Calculated properties

Task: estimate the r2SCAN meta-GGA result for LaNi₂GaSb [#129].
Answer: ħω_p (intraband, unscreened) 3.86 eV, smallest principal Drude plasma energy ħω_p 2.98 eV, energy of the lowest plasmon mode 14.01 eV, plasmonic quality factor −ε_1/ε_2 at 633 nm 0.04, solar absorptance α_s (opaque) 46 % and visible transmittance T_vis at a film thickness of 10 nm 37 %

Q: What does r2SCAN meta-GGA give for CaAcRhZn [Amm2]?
A: The ħω_p (intraband, unscreened) is 3.41 eV, the smallest principal Drude plasma energy ħω_p is 2.75 eV, the energy of the lowest plasmon mode is 11.34 eV, the plasmonic quality factor −ε_1/ε_2 at 633 nm is 0.17, the solar absorptance α_s (opaque) is 41 % and the visible transmittance T_vis at a film thickness of 10 nm is 27 %.